DFT results

DLPNO-CCSD(T)/CBS//B3LYP-D4 plus ωB97M-V/SMD solvation gives the aqueous Ge(SiH3)(OH)2-SiH3 + F⁻ reaction (Ge–Si cleavage, SiGe cluster model) (1 further explicit water, etchant at 1 mol/L, associative path) (remark: this method missed its lab check; the change with temperature is unreliable; with so few waters the separated reactants lie too high, so the etchant seems too reactive; ωB97M-V's barriers for Ge and SiGe are far above those from measured etch rates) a log10 of the Eyring rate per bond in s⁻¹ (80 °C, 1 mol/L of etchant) of -1.9. HSE06 on r²SCAN geometries predicts that an In atom (neighbours O at 2.08, 2.19, 2.21, 2.22 and 2.42 Å; nearest metal Zn at 2.95 Å; 2.14 Å from the defect) with the most spin in its sphere at an O vacancy (charge +1; the missing O was bonded to 1 In and 3 Zn; nearest metals Zn at 1.9 Å, Zn at 2.1 Å, In at 2.1 Å, Zn at 2.5 Å and Ga at 3.3 Å) in glassy InGaZnO4 (remark: not checked against measurements; a learned potential made the glass; it may ionize in a larger cell; this method's Ga and In couplings were 30 to 70% too small in two measured radicals; the isotropic part lacks core polarization; this form is never the stable one in HSE06) has an isotropic ¹¹⁵In hyperfine coupling of 2515 MHz, a principal ¹¹⁵In hyperfine value (smallest in size) of 2464 MHz, a principal ¹¹⁵In hyperfine value (middle in size) of 2466 MHz and a principal ¹¹⁵In hyperfine value (largest in size) of 2616 MHz. HSE06 on r²SCAN geometries predicts that an O atom (bonded to 2 Ga and 1 Zn; 2.82 Å from the defect) at an O vacancy holding two H (charge 0; as two H on metals; the missing O was bonded to 1 In, 1 Ga and 1 Zn; nearest metals Ga at 2.2 Å, Zn at 2.2 Å, In at 2.3 Å, Zn at 3.3 Å and Zn at 3.5 Å) in a-In–Ga–Zn–O with cation ratio In:Ga:Zn = 1:3:6 (remark: such values missed their lab check; a learned potential made the glass) has a quadrupole coupling C_Q of ¹⁷O of 4.50 MHz. r²SCAN+rVV10 gives Hf0.5Zr0.5O2, polar orthorhombic phase (Pca21) (epitaxially strained to the (001) plane of the polar phase at +3% biaxial strain, in its own lowest-energy orientation, single Hf16Zr16O64 SQS) (remark: not checked against measurements) an energy relative to the polar Pca21 film of -21.5 meV per formula unit. HSE06 gives an N vacancy near the interface of SiO2 on Si3N4 (4.6 Å into the amorphous Si3N4 from interface 1, at a site bonded to 3 Si) (remark: one site in one model; the glass itself may hold the carrier; not converged with the cell's size; this method missed its lab check) a transition level above valence band of amorphous SiO2 (-2/-3) of 6.61 eV and a transition level below conduction band of amorphous SiO2 (-2/-3) of 0.86 eV. PBEsol (partly with r²SCAN force constants) + T-matrix and Boltzmann transport gives F in an interstitial position (F_i) in C (Fd-3m, cubic) (neutral charge state, 1 unpaired electron, defect concentration 1 × 10²⁰ cm⁻³) (remark: the same calculation in r2SCAN missed its lab check; leaves out scattering by the defect's spin or reorientation; from a small supercell, whose images affect the defect strongly; rough, as an atom is too loosely held to be harmonic) a lattice thermal conductivity at 200 K of 1220 W/(m K), a lattice thermal conductivity at 400 K of 674 W/(m K) and a lattice thermal conductivity at 600 K of 523 W/(m K). ωB97X-D3(BJ) predicts that gaseous SbH(NHMe)2⁺ (doublet, cation of: hydridobis(methylamido)antimony) has a Hirshfeld charge on the Sb atom of 0.59 e, a Hirshfeld charge on the lone H on the central Sb of -0.02 e, a least positive Hirshfeld charge on one methylamido ligand of 0.03 e, a most positive Hirshfeld charge on one methylamido ligand of 0.40 e, a Hirshfeld spin population on the Sb atom of 0.06 and a Hirshfeld spin population on the lone H on the central Sb of 0.03. r²SCAN ΔSCF on HSE06 geometries gives a Zn atom (bonded to 3 O at 1.84 to 1.95 Å; 1.8 Å from the defect's centre; 1.6 Å into the amorphous InGaZn4O7 from the interface) at an O vacancy with added 2 H (charge +4; 0.1 Å into the amorphous InGaZn4O7 from the interface) in a stack of non-crystalline Al2O3 layer over a non-crystalline InGaZn4O7 underlayer (remark: atoms' shifts narrowly missed their lab check; one small model of the interface; includes a wider rearrangement of the stack; the passivant doesn't stay bonded at the defect) a core-level Zn 2p binding-energy shift (relative to the mean line inside the amorphous InGaZn4O7 without the defect) of 2.11 eV. r2SCAN predicts that S on Si's site next to interstitial Cl in diamond cubic Si (Fd-3m) (net spin 0 μB at charge +1 and 1 μB at charge 0) (remark: it has rearranged away from the named sites; one vibration describes it poorly; from an extrapolated curve; such values missed their lab check) has a Huang Rhys factor (charge 0, from the geometry of charge +1) of 17. r²SCAN+rVV10 predicts that the reaction NH3(g) → NH2* + H* (dissociative adsorption; NH2 goes to the Ga atom and H to the N atom) at two bonded surface atoms (bare Ga and bare N) on clean GaN(10-10), strained by −3.0% in its plane (1.24 nm² cell) has a Bader charge of the reacting Ga atom at the transition state of 1.70 e and a Bader charge of the reacting H atom at the transition state of 0.50 e. r²SCAN on r²SCAN+rVV10 geometries predicts that intact adsorbed AlMe3 on adsorbate-free Ru(0001) (θ = 0.99 nm⁻²) (remark: at best metastable, as a reacted form is lower) has a work function with the adsorbate of 4.04 eV. r2SCAN predicts that a S substitutional on O (S_O) in monoclinic HfO2 (charge 0, on the O site with 3 Hf at 2.04 to 2.14 Å, atom: Hf with 6 O at 2.04 to 2.34 Å and 1 S at 2.37 Å, 2.4 Å from the defect) has a Bader charge of Hf (ground state) of 2.54 e and a change in the Bader charge of Hf (from the perfect crystal) of -0.11 e. harmonic transition-state theory on r²SCAN+rVV10//rev-vdW-DF2 predicts that the bond-breaking step MoOCl4* → MoCl4* + O* on silicon-precovered molybdenum (110), 10.7 Si nm⁻² (supercell area of 1.12 nm²) (remark: the same calculation in rev-vdW-DF2 missed its lab check on clean surfaces' barriers; may be too fast, as any rise to the separated fragments isn't counted) has a log10 of the reaction probability per collision from the gas (300 °C) of 0.0. scalar-relativistic CCSD(T) predicts that an isolated pair of neutral Sb and Ta atoms (lowest electronic state found, relative to the separate atoms) (remark: not checked against measurements; lacks spin-orbit coupling, which matters here) has an interaction energy (1.1 Å apart) of 187.3 eV, an interaction energy (1.2 Å apart) of 123.6 eV, an interaction energy (1.3 Å apart) of 81.60 eV, an interaction energy (1.4 Å apart) of 53.85 eV, an interaction energy (1.5 Å apart) of 35.61 eV and an interaction energy (1.6 Å apart) of 23.44 eV. r²SCAN-D4/SMD//B3LYP-D4 gives the Si-Si bond-breaking attack of H2F3⁻(aq) on the Si(SiH3)2(OH)-SiH3 cluster model of silicon (with 3 extra explicit water molecules and 1 M etchant, via an associative route) (remark: this method missed its lab check) a Gibbs energy barrier at 25 °C (largest rise from the reactants or any minimum reached first) of 75.9 kJ/mol and a log10 of the Eyring rate per bond in s⁻¹ (25 °C, 1 mol/L of etchant) of -0.5. rev-vdW-DF2//r²SCAN+rVV10 gives PhSH adsorbed on 4H-SiC(0001), with one OH on each top Si atom (molecular adsorbate, areal density 1.02 nm⁻²) (remark: not checked against measurements; an idealized termination) an adsorption energy (negative if bound) of -0.52 eV.